ZnInGaO₄ (R3m), gadolinium replacing indium, direction-averaged, ordered cell, neutral charge state by r2SCAN + T-matrix and Boltzmann transport (remark: this method missed its lab check; the real, disordered material conducts heat much less well) -> 300 K lattice thermal conductivity at a defect density of 1E17 cm-3 24.0 W m-1 K-1, lattice thermal conductivity κ_L (300 K, 1e18 defects/cm³) 23.9 W m-1 K-1, lattice thermal conductivity at room temperature for a defect concentration of 1 × 10¹⁹ cm⁻³ 23.7 W m-1 K-1, lattice contribution to the thermal conductivity at room temperature with 1 × 10²⁰ defects per cm³ 21.8 W m-1 K-1, phonon thermal conductivity at room temperature and a defect density of 1 × 10²¹ cm⁻³ 15.8 W m-1 K-1